| Crystal | Symmetry | System | Functional | Remark | Result |
|---|---|---|---|---|---|
| Zr8Pd3Ag | P4/mmm, No. 123 | - | r²SCAN | - | modulus of rigidity 49 GPa; Young modulus 129 GPa |
| TaAs | I41md, No. 109 | - | r²SCAN | - | modulus of rigidity 104 GPa; Young modulus 264 GPa |
| Sn11OsO24 | Pmmm, No. 47 | - | HSE06 | - | calculated band gap 1.37 eV |
| Sc3AsTe2 | R-3m, No. 166 | - | PBEsol | - | modulus of rigidity 46 GPa; Young modulus 115 GPa |
| RhBO3 | R-3c, No. 167 | - | HSE06 | - | ΔEf -1.74 eV/atom |
| Mn2FeSbO6 | P21/c, No. 14 | - | r²SCAN+U | - | calculated direct band gap 1.86 eV |
| YScO2(O2) | Cm, No. 8 | - | r²SCAN | - | ρ 4.67 g/cm3; formation energy with respect to competing phases 77 meV/atom; energy of cohesion 6.39 eV/atom |
| Mg5SeS4 | R-3m, No. 166 | ion: Sb3+ | r²SCAN with spin-orbit coupling, ΔSCF | - | Stokes shift of the Sb³⁺ emission 0.67 eV |
| Ca3Si8P14 | P21/c | - | r²SCAN | - | K0 55 GPa |
| Ti3SnC | Cmcm, No. 63 | (130) surface | r²SCAN | - | surface energy γ 1.78 J/m² |
| CoAs | Pnma, No. 62 | - | r²SCAN | another defect is cheaper | formation energy E_f of the most favorable swap defect between two different elements 3.30 eV |
| Ca2Zr3O8 | C2/m, No. 12 | sodium at an interstitial site | r²SCAN | may include the filling of a band | binding energy of a single interstitial Na atom -1.33 eV; single-Na insertion potential -1.33 V |
| LaRuGeH | P4/nmm | - | r²SCAN | - | K0 85 GPa |
| BaNiGe | Pnma, No. 62 | (001) surface | the study of adsorption in the RPA (on RPBE's orbitals and structures) | - | RPA energy of CO bound to a single surface atom minus that at its lowest-energy other site -0.09 eV |
| AlSiCN | P3m1, No. 156 | - | HSE06 | without LO-TO splitting | top zone-centre optical mode 814 cm^-1 |
| Ir2S7 | P21/m | - | HSE06 | - | calculated band gap 1.91 eV |
| Ni3B | Pnma, No. 62 | (011) surface, NM calculation | r²SCAN+rVV10 | - | surface energy γ 2.84 J/m² |
| InB3O6 | R3, No. 146 | - | DD-r²SCANH with spin-orbit coupling | - | calculated band gap 4.88 eV |
| La3SnO2 | I4/mmm, No. 139 | (105) surface | r²SCAN | - | vacuum work function 2.29 eV |
| TiFeAl | Amm2, No. 38 | - | r²SCAN | - | net spin moment 0.36 μ_B/atom |
| Ag2Al2SeS3 | C2, No. 5 | - | G₀W₀@r²SCAN (with r²SCAN's spin-orbit coupling added) | - | calculated G0W0+SOC direct–fundamental gap difference 0.00 eV |
| Mn3Co2RhAs3 | Amm2 | - | r²SCAN | - | cell volume per atom 13.8 Å³ per atom |
| Cd5OS4 | I-4, No. 82 | (210) surface, slab: large | the study of adsorption in HSE06 (starting from r²SCAN's structures) | at this coverage | HSE06 ΔE_ads(H) -0.02 eV |
| B2 ScSb | - | - | HSE06 | - | calculated band gap 0.00 eV |